DFT results

clean (110) surface of molybdenum in comparison with amorphous SiO2 bearing 4.1 OH per square nanometer, initial uptake of triisobutylaluminium with no inhibitor, precursor supplied at 10 Pa by transition-state theory on optB88-vdW//r2SCAN+rVV10 (no better than guessing on published processes) (remark: r2SCAN+rVV10 missed its lab check on sticking probabilities; first steps on ideal surfaces, not a film's selectivity; one patch of a glass that a learned potential made; the slab has a lower form; this approach missed its lab check on selectivity; uptake on Mo(110) may be too high) => log10(R_Mo(110)/R_SiO2) for uptake at 150 °C 0.0, log10(R_Mo(110)/R_SiO2) for uptake at 250 °C 0.0, log10(R_Mo(110)/R_SiO2) for uptake at 350 °C 0.0
a single Ir adatom on bare bixbyite In2O3(111), including any reaction with the surface by PBEsol (remark: the same calculation in r2SCAN+rVV10 missed its lab check; it reacts with the surface, and a lower structure may well be missing) => energy released on adsorbing a free atom from vacuum (positive if exothermic) 5.43 eV